substitutional carbon (C_O) near the interface in an amorphous Al2O3-on-In3GaZn2O8 stack, both layers amorphous, 0.3 Å from interface 1 on the amorphous Al2O3 side by r2SCAN meta-GGA (remark: one site in one model; one charge is only metastable; includes a wider rearrangement of the stack; the same calculation in HSE06 missed its lab check) -> trap energy E_T − E_V for the +4/+3 transition, with respect to the a-In3GaZn2O8 valence band 2.93 eV, trap energy E_T − E_V for the +4/-2 transition, with respect to the a-In3GaZn2O8 valence band 1.88 eV, trap energy E_T − E_V for the +2/+1 transition, with respect to the a-In3GaZn2O8 valence band 2.82 eV, trap energy E_T − E_V for the +1/0 transition, with respect to the a-In3GaZn2O8 valence band 1.40 eV, trap energy E_T − E_V for the 0/-1 transition, with respect to the a-In3GaZn2O8 valence band 2.06 eV
antipolar orthorhombic (Pbca) ZrO2 with Al on 3.12% of the cation sites and V on 3.12% of the cation sites, stress-free, one quasi-random Zr30AlVO64 cell by r2SCAN meta-GGA (remark: not checked against measurements) -> smallest of the three pseudocubic lattice parameters 5.027 Å, middle pseudocubic lattice parameter 5.081 Å, longest pseudocubic lattice constant 5.241 Å
alpha-quartz SiO2 (P3221), C on Si's site next to a vacancy of O, net spin 1 μB at charge +1 and 0 μB at charge 0, in a metastable form at charge +1 by r2SCAN meta-GGA (remark: one charge is never the lowest (negative U)) -> generalised configuration coordinate offset ΔQ between the +1 and 0 charge states 10.83 amu^½ Å, ΔR_max between charge states +1 and 0 0.99 Å
NV (P-6m2), vacancy-assisted Mo migration, substitutional on the V site, paired with a V vacancy, chemical potentials limited by the elemental phases or spontaneous vacancy formation, competing compounds neglected by PBEsol on r2SCAN geometries (remark: the same calculation in r2SCAN missed its lab check; diffusion in real samples may be far faster) -> activation energy of diffusion with equilibrium vacancies, V-rich 7.43 eV, activation energy of diffusion with equilibrium vacancies, N-rich 4.67 eV